Computed values

## (10-10) AlCu surface (space group R-3m, No. 166), 4.8 Å thick film
DFT-PBE results
N(E) within ~0.2 eV of EF: 0.470 states/eV per atom

## Hf₃Ti₅N₄ (space group Amm2, No. 38)
DFT-PBEsol results
heat of formation: -1.43 eV per atom

## Ni (space group Fm-3m), (111) surface, 8.1 Å film
WC results
net spin moment: 0.68 Bohr magnetons per atom

## ZrSn₂S₆, ultrathin sheet
DFT-PBEsol results
EA: 6.17 eV

## ZrSiTe (zirconium silicon telluride) (space group P4/nmm, No. 129), neutral interstitial B atom (Bᵢ), 24-atom cell, chemical potentials of the pure elements
DFT-r2SCAN results
remark: doubtful: it includes the strain energy of another functional's geometry
E_form: 2.56 eV

## AuGaGeTe₄ (space group I-4, No. 82), neutral Ge-site vacancy (V_{Ge}), 35-atom cell, chemical potentials of the pure elements
DFT-PBE results
E_form: 1.90 eV

## fergusonite yttrium orthoniobate (space group C2/c, No. 15), neutral Y-site vacancy (V_{Y}), 24-atom cell, chemical potentials of the pure elements
DFT-PBEsol results
E_form: 14.90 eV

## (110) TiSnTe₄ surface (space group Imma, No. 74), 5.7 Å thick film
DFT-PBE results
mean nearest-neighbor separation: 2.719 Å
vertical distance between the film's topmost and bottommost nuclei: 4.637 Å
smallest interatomic separation: 2.592 Å

## ZrAg (space group R-3m, No. 166), substitutional Hf impurity at the Zr site (Hf_{Zr}), 1 of 16 replaced
DFT-PBEsol results
N(E) within ~0.4 eV of EF: 0.912 states/eV per atom

## HfZr₄N₅ (space group I4/m, No. 87)
PET-OMat-S (machine-learned potential) results
minimum optical phonon frequency ω_min at the Γ point (imaginary modes negative): 126.7 cm^-1

## (11-20) CoAg surface (space group P-6m2, No. 187), 6.8 Å thick film
RPBE results
work function φ: 3.89 eV

## Ir₂Al₉ (space group P2₁/c, No. 14)
RPBE results
N(E) within ~0.4 eV of EF: 0.225 states/eV per atom

## AgCuBr₂ (space group P3m1, No. 156)
DFT-PBE results
heat of formation: -0.36 eV per atom

## HfZr3CN3 (space group Pmmm), Ti substituting for Hf, 1 in 4
DFT-PBE results
N(E) within ~0.4 eV of EF: 0.313 states/eV per atom

## (100) In₃P₂As surface (space group I-4m2, No. 119), 6.3 Å thick film
DFT-PBEsol results
ionization potential: 5.07 eV

## FePCl (space group Pmn2₁, No. 31)
DFT-PBE results
volume per atom: 15.5 Å3/atom

## 15R-zinc monosulfide, substitutional P impurity at the S site (P_{S}) (site 4 of 5), 1 of 20 replaced
MACE-MPA-0 (machine-learned potential) results
energy of substitution: 1.61 eV

## FeGa (space group Pm-3m, No. 221)
DFT (LDA) results
remark: doubtful: it includes the strain energy of another functional's geometry
heat of formation: -0.14 eV per atom

## AlBN2 (space group P3m1), (11-20) surface, 8.6 Å film
DFT-r2SCAN results
calculated band gap: 3.13 eV

## BiInO₃ (bismuth indate) (space group Pnma, No. 62), (100) surface plane, 12.2 Å thick film
DFT-PBE results
mean nearest-neighbor separation: 2.169 Å
vertical distance between the film's topmost and bottommost nuclei: 11.03 Å
smallest interatomic separation: 2.102 Å

## (11-20) CdHgSTe surface (space group P3m1, No. 156), 4.4 Å thick film
RPBE results
EA: 3.13 eV

## (001) rock-salt gallium mononitride surface, 8.4 Å thick film
PBEsol+D3 results
EA: 4.57 eV
observed: GaN (wurtzite, P63mc): electron affinity 4.1 eV (298 K)

## Zr₂GeSiO₈ (space group I-4, No. 82)
HSE06@PBE results
calculated maximum gap around the Fermi energy: 6.168 eV
calculated ε(lowest unoccupied) − ε(highest occupied): 6.168 eV

## CsRb₃H₄ (space group Pm-3m, No. 221)
DFT-PBEsol results
εs: 9.7